DFT results

[r2SCAN+rVV10] La2O (P4/mmm), neutral H interstitial, 24-atom cell, La-rich: ΔE_f = -0.79 eV
[r2SCAN meta-GGA] KCdSbCl6 (P312), neutral H interstitial, 27-atom cell, from the pure elements: ΔE_f = 1.58 eV
[PET-OMat-S (machine-learned potential)] titanium platinum palladium silicide TiPt4Pd3Si8 (Pm, no. 6), neutral V_Si (site 2 of 8), pure-element reservoirs, 32-atom supercell: ΔE_f = 1.02 eV
[r2SCAN meta-GGA] BeB2C2 (Pmmn, no. 59), neutral Be_B (site 3 of 3), pure-element reservoirs, 40-atom supercell: ΔE_f = 2.82 eV
[PET-MAD-S 1.6 (machine-learned potential)] rubidium potassium palladium fluoride Rb2KPdF6 (I4/m, no. 87), neutral V_F (2-fold site), pure-element reservoirs, 30-atom supercell: ΔE_f = 2.93 eV
[DFT-LDA] cesium zinc silicide Cs2ZnSi (Cmcm, no. 63), neutral V_Cs, pure-element reservoirs, 32-atom supercell (remark: doubtful: it includes the strain energy of another functional's geometry): ΔE_f = 0.99 eV
[MACE-MPA-0+D3(BJ) (machine-learned potential)] Zn3MgSi2O8 (C2, no. 5), neutral V_Zn (site 1 of 2), pure-element reservoirs, 28-atom supercell: ΔE_f = 5.78 eV
[MS0] intermetallic HfIr4Al3 (P4/mmm, no. 123), neutral V_Ir, pure-element reservoirs, 32-atom supercell (remark: doubtful: it includes the strain energy of another functional's geometry): ΔE_f = 2.24 eV